Simulation summary

| Compound | System | Functional | Remark | Molecular E_ads, negative for exothermic adsorption [eV] |
|---|---|---|---|---|
| amorphous HfO2 surface bearing 6.7 OH groups per nm² | (cyclopentadienyl)tris(dimethylamido)hafnium adsorbed on a full inhibitor layer of 1-octanethiol (bound by OctSH + OH* → C8H17S* + H2O; 4.2 per nm²), 1.19 nm² cell | r2SCAN+rVV10 | not checked against measurements; one patch of a glass that a learned potential made | -0.71 |
| TiN (100), bare | MoCl5 adsorbed on a full inhibitor layer of isopropanol (bound by iPrOH → C3H7O* + ½ H2; 5.0 per nm²), 1.78 nm² cell | rev-vdW-DF2//r2SCAN+rVV10 | not checked against measurements; the adsorbed precursor is ionized, so this holds only at about one per cell | -1.67 |
| (2×1) oxygen-covered W(110) surface (½ ML in threefold sites) | bis(ethylcyclopentadienyl)ruthenium adsorbed on a full inhibitor layer of butanethiol (bound by BuSH → C4H9S* + ½ H2; 5.3 per nm²), 1.70 nm² cell | rev-vdW-DF2//r2SCAN+rVV10 | not checked against measurements | -0.54 |
| pristine Ru(0001) | bis(ethylcyclopentadienyl)ruthenium adsorbed on a full inhibitor layer of octylphosphonic acid (bound by OctPO3H2 → PC8H18O3* + ½ H2; 5.7 per nm²), less one molecule per cell,, 1.57 nm² cell | optB88-vdW//r2SCAN+rVV10 | not checked against measurements; the reference layer relaxed to a lower form | -0.94 |
| amorphous SiO2 surface bearing 4.1 OH groups per nm² | tetrakis(dimethylamido)molybdenum adsorbed on a full inhibitor layer of bis(dimethylamino)dimethylsilane (bound by SiMe2(NMe2)2 + H* → SiC4H12N* + C2H7N; 2.1 per nm²), 1.45 nm² cell | ωB97M-V//r2SCAN+rVV10 | not checked against measurements; one patch of a glass that a learned potential made; the slab has a lower form | -0.82 |
| pristine Cu(111) | Co(CO)3(NO) adsorbed on a full inhibitor layer of aniline (bound by aniline → C6H6N* + ½ H2; 5.4 per nm²), 1.48 nm² cell | r2SCAN+rVV10 | not checked against measurements | -0.29 |
| pristine Mo(110) | MoO2Cl2 adsorbed on a full inhibitor layer of phenylphosphonic acid (bound by PhPO3H2 → PC6H6O3* + ½ H2; 2.0 per nm²), 1.54 nm² cell | r2SCAN+rVV10 | not checked against measurements | -2.62 |
| TiC (100), bare | tricarbonyl(2,3-dimethylbutadiene)ruthenium adsorbed, 1.21 nm² cell | r2SCAN+rVV10 | not checked against measurements | -2.12 |